DFT results

[HSE06] monoclinic Y5O7 in No. 12, uniaxial strain ε = +4.5% along [010]: average DOS within approximately ±0.4 eV of the Fermi level = 0.129 states/eV per atom, strain-induced change in total energy = 20.13 meV per atom, σ_uniaxial (tensile > 0) = 10.34 GPa
[PBEsol] Ba3W2N6 in I4/mmm: average DOS within approximately ±0.4 eV of the Fermi level = 0.141 states/eV per atom
[PBEsol] monoclinic Bi4GeSe3 in No. 13: average DOS within approximately ±0.4 eV of the Fermi level = 0.455 states/eV per atom
[WC] monoclinic AuSe in No. 15: average DOS within approximately ±0.4 eV of the Fermi level = 0.278 states/eV per atom
[HSE12s] tetragonal Al4NiCo5Ta2 in No. 139: average DOS within approximately ±0.4 eV of the Fermi level = 0.277 states/eV per atom
[PBEsol] orthorhombic CoGe2 in No. 64, uniaxial strain ε = +1% along [100]: average DOS within approximately ±0.4 eV of the Fermi level = 0.445 states/eV per atom, strain-induced change in total energy = 0.820 meV per atom, σ_uniaxial (tensile > 0) = 1.970 GPa
[r2SCAN] orthorhombic SnFeAgSe4 in No. 74, +2% equibiaxial strain in (001), other strain components zero: average DOS within approximately ±0.4 eV of the Fermi level = 0.273 states/eV per atom, spin polarization P close to the Fermi level = -31.59 %, maximum local spin moment = 1.257 μ_B
[LDA (VWN)] hexagonal SnHf4C3 in No. 194: average DOS within approximately ±0.4 eV of the Fermi level = 0.240 states/eV per atom
[r2SCAN] monoclinic La8Sb3As2S3 in No. 12, +1% strain along [001], no Poisson relaxation: average DOS within approximately ±0.4 eV of the Fermi level = 0.379 states/eV per atom, strain-induced change in total energy = 1.068 meV per atom, σ_uniaxial (tensile > 0) = 1.117 GPa
[PBEsol] tetragonal Au3NiHf8 in No. 123, with the lattice vectors of Hf8NiCu3: average DOS within approximately ±0.4 eV of the Fermi level = 0.501 states/eV per atom
[HSE06] CoPt4Cu3 in I4/mmm: average DOS within approximately ±0.4 eV of the Fermi level = 0.371 states/eV per atom, maximum local spin moment = 2.540 μ_B
[r2SCAN] orthorhombic CoMoGe in No. 62: average DOS within approximately ±0.4 eV of the Fermi level = 0.833 states/eV per atom
[MS-B86bl] Co3Ga2Al in I4/mmm, I4/mmm order with 67% unlike pairs: average DOS within approximately ±0.4 eV of the Fermi level = 0.554 states/eV per atom
[MS0] orthorhombic AlAg6Mg5 in No. 71, with the lattice vectors of Mg5Ag6In: average DOS within approximately ±0.4 eV of the Fermi level = 0.265 states/eV per atom
[PBEsol] monoclinic Fe2Ge4SeTe5 in No. 12: average DOS within approximately ±0.4 eV of the Fermi level = 0.583 states/eV per atom, spin polarization P close to the Fermi level = -35.53 %, maximum local spin moment = 2.769 μ_B
[r2SCAN] monoclinic Pd10VHf in No. 12: average DOS within approximately ±0.4 eV of the Fermi level = 0.796 states/eV per atom
[PBEsol] monoclinic BiZrSr2O6 in No. 14: average DOS within approximately ±0.4 eV of the Fermi level = 0.208 states/eV per atom
[r2SCAN-L] tetragonal Pt6CoMo in No. 123 (remark: not the ground state): average DOS within approximately ±0.4 eV of the Fermi level = 1.061 states/eV per atom, maximum local spin moment = 2.021 μ_B
[r2SCAN] tetragonal Co12NbTaTi2 in No. 123, +1.6% strain along [100], no Poisson relaxation: average DOS within approximately ±0.4 eV of the Fermi level = 1.034 states/eV per atom, strain-induced change in total energy = 3.070 meV per atom, σ_uniaxial (tensile > 0) = 5.790 GPa
[optPBE-vdW] monoclinic CdZnCu2Pt4Sc8 in No. 10, -1.6% (001) biaxial strain: average DOS within approximately ±0.4 eV of the Fermi level = 0.678 states/eV per atom
[PBEsol] monoclinic Sn3Ge7Si2 in No. 8: average DOS within approximately ±0.4 eV of the Fermi level = 0.134 states/eV per atom
[r2SCAN] orthorhombic InAgTe2 in No. 31: average DOS within approximately ±0.4 eV of the Fermi level = 0.069 states/eV per atom, energy relative to the I-42d ordering = 55.34 meV per atom
[r2SCAN] trigonal TiNb2Ba3O9 in No. 164, at a pressure of 5 GPa: average DOS within approximately ±0.4 eV of the Fermi level = 0.231 states/eV per atom
[BEEF-vdW] monoclinic Ti2WCr3C6 in No. 12, uniaxial strain ε = -4.5% along [010]: average DOS within approximately ±0.4 eV of the Fermi level = 0.555 states/eV per atom, spin polarization P close to the Fermi level = 31.37 %, maximum local spin moment = 1.556 μ_B
[PBEsol] Ni3Ag6InSb in Cm: average DOS within approximately ±0.4 eV of the Fermi level = 0.520 states/eV per atom
[r2SCAN] hexagonal Sn4Zr5 in No. 193: average DOS within approximately ±0.4 eV of the Fermi level = 0.522 states/eV per atom
[PBEsol] tetragonal Fe4YBaO7 in No. 82: average DOS within approximately ±0.4 eV of the Fermi level = 0.548 states/eV per atom, spin polarization P close to the Fermi level = -92.45 %, maximum local spin moment = 3.608 μ_B
[PBEsol] μ-Co7Nb6 in No. 166: average DOS within approximately ±0.4 eV of the Fermi level = 1.265 states/eV per atom, spin polarization P close to the Fermi level = -2.76 %, maximum local spin moment = 0.679 μ_B
[r2SCAN] orthorhombic Mo2Zr3HfSi4 in No. 71: average DOS within approximately ±0.4 eV of the Fermi level = 0.358 states/eV per atom, energy relative to the Amm2 ordering = 0.202 meV per atom
[HSE06] VW3S4Te4 in P3m1: average DOS within approximately ±0.4 eV of the Fermi level = 0.238 states/eV per atom, spin polarization P close to the Fermi level = 10.93 %
[SCAN+rVV10] W4ReMo3Sn4 in Amm2: average DOS within approximately ±0.4 eV of the Fermi level = 0.404 states/eV per atom
[r2SCAN] tetragonal Hg2Cu9Ge in No. 123: average DOS within approximately ±0.4 eV of the Fermi level = 0.262 states/eV per atom, Young's modulus (Voigt–Reuss–Hill average) = 119.1 GPa, elastic tensor component C11 = 178.9 GPa, elastic tensor component C12 = 97.63 GPa, elastic tensor component C13 = 128.3 GPa, elastic tensor component C33 = 168.7 GPa